First-principles data

When O migration by the interstitial mechanism in Ti2AlC in P63/mmc (at the highest saddle for diffusion in three dimensions, O next to 1 Al and 3 Ti, host C displaced off the lattice sites) is calculated with r2SCAN (remark: rough, from a coarse k-mesh), the relaxation volume is 8.2 Å³.

We ran a mean-field microkinetic model on r2SCAN+rVV10//rev-vdW-DF2 (worse than guessing on published processes) on thermally driven Mo ALD on Mo(321) with a dose of Mo(N(CH3)2)4 followed by a dose of HCOOH (doses: 10 Pa for 2 s then 100 Pa for 10 s, with 5 s purges) (remark: this model missed its lab check; every site acts as a step edge in the model; the model has no sink for the precursor's carbon, so any that stays limits growth; no sign that the precursor is stable; saturation is unsure, as dense layers rebuild the surface) and found that its highest temperature of the ALD window (scanned from 50 to 400 °C) is 400 °C.

When a Pd atom occupying an Al lattice site in RuAl (ruthenium aluminide) in Pm-3m (chemical potentials bounded by the elemental phases or spontaneous vacancy formation, competing compounds not considered) is calculated with RPBE on r2SCAN geometries (remark: not checked against measurements), the solution energy (Ru-rich, Pd from bulk Pd) is 0.91 eV and the solution energy (Al-rich, Pd from bulk Pd) is 2.18 eV.

When the reaction Al(CO)2* + 3 F* → AlF3(CO)2(g) at the added Al atom (originally bonded to 5 F) on α-AlF3(01-12) plus one AlF3 unit (surface area of 1.92 nm² per cell) is calculated with rev-vdW-DF2//r2SCAN+rVV10 (remark: not checked against measurements; a state may be metastable), the desorption energy of the etch product is 2.00 eV.

When the ligand transfer F* + Sn(acac)2 → acac* + SnF(acac), which hands acac to a top Zn atom (originally bonded to 4 F and 1 O) on fluorinated wurtzite ZnO(10-10), with 11.9 F per nm² (1.34 nm² cell) is calculated with r2SCAN+rVV10 (remark: the product has a lower form; the surface is metastable, as it has a lower form), the zero-point correction to the reaction energy (from the separated reactants to the separated products) is 0.01 eV.

We ran rev-vdW-DF2 on the band of the O-H stretch of hydrogen-bonded OH bonded to Si (the higher in wavenumber of 2 such; 7 modes per cell) on α-quartz SiO2(0001) with 9.7 geminal silanols per nm² (in-plane cell area of 1.4 nm²) (remark: not checked against measurements) and found that its infrared intensity (per cell, field normal to the surface) is 1.1 km/mol.

We ran rev-vdW-DF2//r2SCAN+rVV10 on the reaction BuNH2 → C4H11N* (in which the surface's N-Si bond parts; BuNH2 = butylamine) on amorphous Si3N4 film surface with NH2 and NH site densities of 4.3 and 4.3 nm⁻², respectively (A = 1.16 nm² per cell) (remark: r2SCAN+rVV10 missed its lab check on barriers; its edge-sharing tetrahedra may be unusually reactive; one patch of a glass that a learned potential made; the slab has a lower form) and found that its activation barrier (from the adsorbed state) is 0.97 eV and its transition-state energy (relative to the separated reactants) is 0.15 eV.

We ran rev-vdW-DF2 on the reaction RuH2(PF3)4(g) + 18 AlH3(N(CH3)3)(g) → RuAl6(s) + 12 AlH2F(g) + 18 N(CH3)3(g) + 10 H2(g) + 4 PH3(g) (remark: this method missed its lab check, putting depositions too far uphill) and found that its electronic reaction energy is 0.58 eV, its reaction free energy with each gas at 1 bar (200 °C) is -18.21 eV, its reaction free energy with each gas at 1 bar (300 °C) is -21.77 eV and its reaction free energy with each gas at 1 bar (400 °C) is -25.33 eV.

We ran scalar-relativistic MP2 on the Ar + Cr system (two neutral atoms in free space) (head-on approach along the lowest potential curve found, at the stated c.m. energy) (remark: not checked against measurements) and found that its distance of closest approach (at 3000 eV) is 0.3177 Å.

We ran ωB97M-V//ωB97X-D3(BJ) on the gas-phase dissociative electron attachment e⁻ + InCpMe → InMe + Cp⁻ (remark: not checked against measurements) and found that its thermochemical threshold energy at 0 K is -0.63 eV.

When dissociative electron attachment to gas-phase PClBr2 yielding Br⁻ and PClBr is calculated with CCSD(T)//ωB97X-D3(BJ) (remark: not checked against measurements), the thermochemical threshold energy at 0 K is -0.73 eV.

We ran transition-state theory on r2SCAN+rVV10 on the reaction C4H10O3P* + H2 → BuPO3H2 + H* at a full inhibitor layer of butylphosphonic acid (bound by BuPO3H2 + OH* → PC4H10O3* + H2O; 3.3 per nm²) on amorphous HfO2 with 6.7 OH per nm² (1.19 nm² cell, gas at 10 Pa) (remark: this method missed its lab check on layers' densities and losses; one patch of a glass that a learned potential made; the loss may only thin the layer) and found that its log10 of the net rate per site in s⁻¹, ignoring competing reactions (150 °C) is -34.8, its log10 of the net rate per site in s⁻¹, ignoring competing reactions (250 °C) is -26.1, its log10 of the net rate per site in s⁻¹, ignoring competing reactions (350 °C) is -20.2 and its log10 of the net rate per site in s⁻¹, ignoring competing reactions (450 °C) is -16.0.